Calculated properties

Task: estimate the r²SCAN result for Au₂AgGa in P4/mmm.
Answer: electrons per atom (filled shells, Au 5d) 9.7, band centre from the Fermi level (filled shells, Au 5d) -4.79 eV, electrons per atom (filled shells, Ag 4d) 9.8, band centre from the Fermi level (filled shells, Ag 4d) -4.89 eV, electrons per atom (filled shells, Ga 4s) 1.4 and band centre from the Fermi level (filled shells, Ga 4s) -6.50 eV

Q: What does r²SCAN give for Ca₂Zn₅Ge in Cmcm?
A: The electrons per atom (filled shells, Zn 3d) is 10, the band centre from the Fermi level (filled shells, Zn 3d) is -7.40 eV, the electrons per atom (filled shells, Ge 4s) is 1.8, the band centre from the Fermi level (filled shells, Ge 4s) is -8.28 eV, the electrons per atom (filled shells, Ge 4p) is 4.1 and the band centre from the Fermi level (filled shells, Ge 4p) is -2.08 eV.

Task: estimate the r²SCAN+rVV10 result for C₃H₄ON₂S in P1̄.
Answer: electrons per atom (filled shells, N 2p) 3.7, band centre from the valence band top (filled shells, N 2p) -6.44 eV, electrons per atom (filled shells, S 3p) 4.4 and band centre from the valence band top (filled shells, S 3p) -1.49 eV

Task: estimate the r²SCAN+rVV10 result for RbNaIn₂Br₈ in I4̄m2.
Answer: electrons per atom (filled shells, Rb 4p) 6.0, band centre from the valence band top (filled shells, Rb 4p) -8.65 eV, electrons per atom (filled shells, In 5s) 0.9, band centre from the valence band top (filled shells, In 5s) -5.45 eV, electrons per atom (filled shells, In 5p) 1.4 and electrons per atom (filled shells, Br 4p) 5.5

Q: What does r²SCAN+rVV10 give for C₁₀H₁₆ClCuN₄S₂ in C2/c?
A: The electrons per atom (filled shells, N 2p) is 3.0, the band centre from the valence band top (filled shells, N 2p) is -6.88 eV, the electrons per atom (filled shells, H 1s) is 0.6, the band centre from the valence band top (filled shells, H 1s) is -6.73 eV, the electrons per atom (filled shells, Cu 3d) is 9.8 and the band centre from the valence band top (filled shells, Cu 3d) is -0.90 eV.

Task: estimate the r²SCAN result for CuMnCr₄Se₈ in F4̄3m.
Answer: electrons per atom (filled shells, Se 4p) 4.7 and band centre from the Fermi level (filled shells, Se 4p) -3.06 eV

Task: estimate the r²SCAN result for Zr₄FePt in P4/mcc.
Answer: electrons per atom (filled shells, Zr 4d) 3.1, band centre from the Fermi level (filled shells, Zr 4d) -1.54 eV, electrons per atom (filled shells, Fe 3d) 6.8, band centre from the Fermi level (filled shells, Fe 3d) -2.35 eV, electrons per atom (filled shells, Pt 5d) 8.8 and band centre from the Fermi level (filled shells, Pt 5d) -4.23 eV

Task: estimate the r²SCAN result for Pt₂Sn₅ in R3̄m.
Answer: electrons per atom (filled shells, Pt 5d) 9.0, band centre from the Fermi level (filled shells, Pt 5d) -4.10 eV, electrons per atom (filled shells, Sn 5s) 1.5, band centre from the Fermi level (filled shells, Sn 5s) -7.52 eV, electrons per atom (filled shells, Sn 5p) 2.5 and band centre from the Fermi level (filled shells, Sn 5p) -3.95 eV

Task: estimate the r²SCAN result for La₂Au₄Ga₃Bi in P4̄m2.
Answer: electrons per atom (filled shells, Bi 6p) 3.3 and band centre from the Fermi level (filled shells, Bi 6p) -3.60 eV

Task: estimate the r²SCAN+rVV10 result for K6WAs4 in P63mc.
Answer: electrons per atom (filled shells, K 3p) 6.0, band centre from the valence band top (filled shells, K 3p) -14.39 eV, electrons per atom (filled shells, W 5d) 4.8, band centre from the valence band top (filled shells, W 5d) -2.16 eV, electrons per atom (filled shells, As 4s) 1.7 and band centre from the valence band top (filled shells, As 4s) -9.50 eV

Task: estimate the r²SCAN+U+rVV10 result for CuCl2·2H2O in Pmna.
Answer: electrons per atom (filled shells, Cu 3d) 9.2, band centre from the valence band top (filled shells, Cu 3d) -3.32 eV, electrons per atom (filled shells, O 2p) 5.1, band centre from the valence band top (filled shells, O 2p) -4.60 eV, electrons per atom (filled shells, H 1s) 0.4 and band centre from the valence band top (filled shells, H 1s) -7.31 eV

Q: What does r²SCAN give for Ba₂Pt₂Sn in C2/c?
A: The electrons per atom (filled shells, Ba 5p) is 6.0, the band centre from the Fermi level (filled shells, Ba 5p) is -13.86 eV, the electrons per atom (filled shells, Pt 5d) is 9.3, the band centre from the Fermi level (filled shells, Pt 5d) is -3.05 eV, the electrons per atom (filled shells, Sn 5s) is 1.7 and the band centre from the Fermi level (filled shells, Sn 5s) is -7.45 eV.

Task: estimate the r²SCAN+U result for RbKPuF₆ in P3̄1c.
Answer: electrons per atom (filled shells, Rb 4p) 6.0, band centre from the valence band top (filled shells, Rb 4p) -8.38 eV, electrons per atom (filled shells, K 3p) 6.0, band centre from the valence band top (filled shells, K 3p) -11.17 eV, electrons per atom (filled shells, Pu 6d) 1.1 and band centre from the valence band top (filled shells, Pu 6d) -3.61 eV

Task: estimate the r²SCAN+rVV10 result for Cs₃TlNp₂Se₆ in C2/m.
Answer: electrons per atom (filled shells, Cs 5p) 6.0, band centre from the valence band top (filled shells, Cs 5p) -8.79 eV, electrons per atom (filled shells, Tl 6s) 1.9, band centre from the valence band top (filled shells, Tl 6s) -4.15 eV, electrons per atom (filled shells, Tl 6p) 1.0 and electrons per atom (filled shells, Np 6d) 2.3

Q: What does r²SCAN give for Ag₄In₂Ga in P3m1?
A: The electrons per atom (filled shells, Ga 4s) is 1.4, the band centre from the Fermi level (filled shells, Ga 4s) is -6.08 eV, the electrons per atom (filled shells, Ga 4p) is 2.2 and the band centre from the Fermi level (filled shells, Ga 4p) is -3.70 eV.

Task: estimate the r²SCAN+rVV10 result for Rb₄Pa₃US₁₂ in Im3̄m.
Answer: electrons per atom (filled shells, Rb 4p) 6.0, band centre from the valence band top (filled shells, Rb 4p) -10.15 eV, electrons per atom (filled shells, Pa 6d) 2.8, electrons per atom (filled shells, Pa 5f) 1.7, band centre from the valence band top (filled shells, Pa 5f) -1.60 eV and electrons per atom (filled shells, U 6d) 2.7

Task: estimate the r²SCAN result for ZnGaCr₄S₈ in F4̄3m.
Answer: electrons per atom (filled shells, Zn 3d) 10, band centre from the Fermi level (filled shells, Zn 3d) -8.24 eV, electrons per atom (filled shells, Ga 4s) 1.0, band centre from the Fermi level (filled shells, Ga 4s) -9.23 eV, electrons per atom (filled shells, Ga 4p) 1.6 and electrons per atom (filled shells, Cr 3d) 4.7

Q: What does r²SCAN give for Mn₃Rh₁₃ in Amm2?
A: The electrons per atom (filled shells, Mn 3d) is 5.5, the band centre from the Fermi level (filled shells, Mn 3d) is -3.08 eV, the electrons per atom (filled shells, Rh 4d) is 8.2 and the band centre from the Fermi level (filled shells, Rh 4d) is -3.01 eV.

Q: What does r²SCAN+U give for Sr₂Ni(PO₄)₂ in P2₁/c?
A: The electrons per atom (filled shells, Ni 3d) is 8.2, the band centre from the valence band top (filled shells, Ni 3d) is -2.44 eV, the electrons per atom (filled shells, P 3p) is 1.0, the band centre from the valence band top (filled shells, P 3p) is -5.11 eV, the electrons per atom (filled shells, O 2p) is 5.1 and the band centre from the valence band top (filled shells, O 2p) is -2.87 eV.

Q: What does r²SCAN give for Cs₃NdMo₃O₁₂ in Pnma?
A: The electrons per atom (filled shells, O 2p) is 4.8 and the band centre from the valence band top (filled shells, O 2p) is -1.70 eV.

Task: estimate the r²SCAN+rVV10 result for K3Au3Bi2 in R-3m.
Answer: electrons per atom (filled shells, K 3p) 6.0, band centre from the valence band top (filled shells, K 3p) -14.64 eV, electrons per atom (filled shells, Au 5d) 9.8, band centre from the valence band top (filled shells, Au 5d) -3.66 eV, electrons per atom (filled shells, Bi 6s) 1.8 and band centre from the valence band top (filled shells, Bi 6s) -10.47 eV

Q: What does r²SCAN give for Ga₃Sn(BO₃)₄ in R32?
A: The electrons per atom (filled shells, Sn 5p) is 0.9, the band centre from the valence band top (filled shells, Sn 5p) is -5.74 eV, the electrons per atom (filled shells, B 2p) is 1.0, the band centre from the valence band top (filled shells, B 2p) is -6.61 eV, the electrons per atom (filled shells, O 2p) is 4.9 and the band centre from the valence band top (filled shells, O 2p) is -4.97 eV.

Task: estimate the r²SCAN result for thorite (thorium(IV) silicate).
Answer: electrons per atom (filled shells, Th 6d) 1.3, band centre from the valence band top (filled shells, Th 6d) -2.97 eV, electrons per atom (filled shells, Th 5f) 0.6, band centre from the valence band top (filled shells, Th 5f) -1.91 eV, electrons per atom (filled shells, Si 3p) 0.8 and band centre from the valence band top (filled shells, Si 3p) -3.75 eV

Task: estimate the r²SCAN result for Y₂InB₂ in Cmmm.
Answer: electrons per atom (filled shells, B 2p) 2.5 and band centre from the Fermi level (filled shells, B 2p) -3.50 eV

Task: estimate the r²SCAN result for V3GaC2 in P63/mmc.
Answer: electrons per atom (filled shells, V 3d) 3.9, band centre from the Fermi level (filled shells, V 3d) -3.14 eV, electrons per atom (filled shells, Ga 4s) 1.1, band centre from the Fermi level (filled shells, Ga 4s) -6.75 eV, electrons per atom (filled shells, Ga 4p) 2.3 and band centre from the Fermi level (filled shells, Ga 4p) -3.67 eV

Q: What does r²SCAN give for La₂AgAu₄Zn₃ in P4̄m2?
A: The electrons per atom (filled shells, Au 5d) is 9.7, the band centre from the Fermi level (filled shells, Au 5d) is -4.89 eV, the electrons per atom (filled shells, Zn 3d) is 10 and the band centre from the Fermi level (filled shells, Zn 3d) is -7.51 eV.

Q: What does r²SCAN give for Fe₂Al₃Si in Fd3̄m?
A: The electrons per atom (filled shells, Fe 3d) is 7.1, the band centre from the Fermi level (filled shells, Fe 3d) is -2.16 eV, the electrons per atom (filled shells, Al 3p) is 2.2, the band centre from the Fermi level (filled shells, Al 3p) is -4.66 eV, the electrons per atom (filled shells, Si 3p) is 2.9 and the band centre from the Fermi level (filled shells, Si 3p) is -5.14 eV.

Task: estimate the r²SCAN result for Pd6SiAs2 in P-62m.
Answer: electrons per atom (filled shells, As 4p) 3.5 and band centre from the Fermi level (filled shells, As 4p) -4.74 eV

Q: What does r²SCAN give for Hf₄C₂BiS in P6̄m2?
A: The electrons per atom (filled shells, Hf 5d) is 3.0, the band centre from the Fermi level (filled shells, Hf 5d) is -3.84 eV, the electrons per atom (filled shells, C 2p) is 3.3, the band centre from the Fermi level (filled shells, C 2p) is -4.07 eV, the electrons per atom (filled shells, Bi 6s) is 1.7 and the band centre from the Fermi level (filled shells, Bi 6s) is -11.87 eV.

Q: What does r²SCAN+U give for Cs2BaNpO5 in Immm?
A: The electrons per atom (filled shells, Cs 5p) is 5.9, the band centre from the valence band top (filled shells, Cs 5p) is -7.75 eV, the electrons per atom (filled shells, Ba 5p) is 5.9, the band centre from the valence band top (filled shells, Ba 5p) is -11.66 eV, the electrons per atom (filled shells, Np 6d) is 1.8 and the band centre from the valence band top (filled shells, Np 6d) is -2.97 eV.

Q: What does r²SCAN give for LaPdGe₂ in Immm?
A: The electrons per atom (filled shells, Ge 4s) is 1.4, the band centre from the Fermi level (filled shells, Ge 4s) is -8.56 eV, the electrons per atom (filled shells, Ge 4p) is 2.7 and the band centre from the Fermi level (filled shells, Ge 4p) is -2.87 eV.

Q: What does r²SCAN give for Ca₈Rh₂Au₃ in Cmmm?
A: The electrons per atom (filled shells, Rh 4d) is 9.1, the band centre from the Fermi level (filled shells, Rh 4d) is -1.67 eV, the electrons per atom (filled shells, Au 5d) is 9.9 and the band centre from the Fermi level (filled shells, Au 5d) is -4.89 eV.